Computed values

formula  system  method  shortest bond length O-La [Å]  longest bond length O-La [Å]
bare hexagonal La2O3(0001)  surface O atom (bonded to 4 La; 0.6 Å below the adsorbate-free surface's top heavy atom) beside intact adsorbed pyridine, coverage 0.83 per nm²  r2SCAN+rVV10  2.34  2.93